With r2SCAN, we obtain for AlNaSe3SnTe in No. 1 (at a pressure of 6 GPa) a lowest optical phonon frequency at Γ (imaginary shown as negative) of 54.15 cm-1, an ε∞ (isotropic average) of 6.941 and a direction-averaged n(0) of 2.635.